Computed values

When Na2HgSiS2Se2 (C2) is calculated with PET-OMAD-S+D3(BJ) (machine-learned potential), the incompressibility is 39 GPa. We ran HSE06 on TiRhCu2 (I4/mmm) (remark: doubtful: it includes the strain energy of another functional's geometry) and found that its ΔHf is -0.45 eV per atom. When YIrZn (Cmcm) is calculated with LDA, the mean density of states in a window of roughly ±0.2 eV centred on EF is 0.457 states/eV per atom. When α-BaZrP2O8 (C2/m) is calculated with LDA, the theoretical direct gap Eg,dir is 4.513 eV. When Rb3LaCl6 (R-3) is calculated with HISS, the lowest ω_opt(Γ) (< 0 if imaginary) is 51.52 cm⁻¹. When Ti4TaC4 (I4/m) is calculated with r²SCAN+SOC, the ΔHf is -0.95 eV per atom. We ran HSE06 on LaZrZn2Sb2 (P-3m1) and found that its lowest ω_opt(Γ) (< 0 if imaginary) is 75.37 cm⁻¹. When Y3LuGa2B2 (Cm) is calculated with r²SCAN (remark: doubtful: two programs disagree under PBEsol), the average distance between B and its 2 nearest neighbours is 2.271 Å and the average distance between Ga and its 2 nearest neighbours is 2.271 Å. When ZrTi2Se6 (R-3) (under biaxial strain of +4.5% in the (0001) plane, other dimensions fixed) is calculated with HSE12s, the theoretical direct gap Eg,dir is 1.066 eV. We ran GGA-PBEsol on SrCa3Ag6Ge2 (R3m) (remark: doubtful: it relaxed to a cell whose proportions differ from the given one's by over 8%; without LO-TO splitting) and found that its highest phonon wavenumber at q = 0 (without LO–TO splitting) is 196 cm⁻¹. We ran HISS on LaScGa2 (P4/mmm) and found that its incompressibility is 70 GPa. When TiTa2 (I4/mmm) is calculated with WC, the mean density of states in a window of roughly ±0.2 eV centred on EF is 1.857 states/eV per atom and the Fermi velocity averaged over the Fermi surface is 3.244 10⁵ m/s.